orthorhombic B3 Ba2 N6 Na1 Sr2 (space group #69); LMBJ; effective mass of electrons 0.63 m₀
tetragonal Ba4 Li1 Nb2 O12 Ta1 (space group #139); DFT (r2SCAN); effective mass of electrons 0.94 m₀
monoclinic C₄H₄N₆S₅ (space group #14); MS-B86bl; effective mass of electrons 3.71 m₀
triclinic C₈H₈ClNO₆ (space group #2); r2SCAN+D3(BJ); effective mass of electrons 2.92 m₀
rhombohedral C1 O1 Se1 (space group #160), ε_biax = +1.5% in the (101̄0) plane; r2SCAN+D3(BJ) (remark: doubtful); effective mass of electrons 1.56 m₀
monoclinic Cd1 Te2 Zn1 (space group #6); DFT-PBEsol; effective mass of electrons 0.07 m₀
orthorhombic Mg1 Pb2 Se3 (space group #71), ε_biax = +2% in the (001) plane; DFT (LDA) (remark: doubtful); effective mass of electrons 0.18 m₀
cubic Ge1 S4 Sc2 (space group #227); DFT (r2SCAN); effective mass of electrons 0.64 m₀
monoclinic C₁₃H₁₀N₄O₅ (space group #5); HLE16 (remark: doubtful); effective mass of electrons 6.79 m₀
α-carbon tetrafluoride, under 1 GPa pressure; DFT (LDA); effective mass of electrons 1.79 m₀
monoclinic C2 N2 O6 S2 (space group #15); r2SCAN+D3(BJ) (remark: doubtful); effective mass of electrons 4.39 m₀
C18H10Cl2O2S2 (space group P-1), at 1.5 GPa; r2SCAN+D4 (remark: doubtful); effective mass of electrons 4.90 m₀
zircon-type yttrium orthovanadate, ε_biax = +1% in the (100) plane; hybrid DFT (HSE06); effective mass of electrons 1.10 m₀
Lu2ZnPtO6 (space group C2/m), on the lattice of La2ZnPtO6; DFT-PBEsol; effective mass of electrons 2.62 m₀
molybdenum(VI) oxide-II (space group #11), shear strain of +4.5% between the [100] and [010] directions; vdW-DF-C09 (remark: doubtful); effective mass of electrons 0.95 m₀
tetragonal copper aluminum diselenide (CuAlSe₂) (space group #84); DFT (r2SCAN); effective mass of electrons 0.52 m₀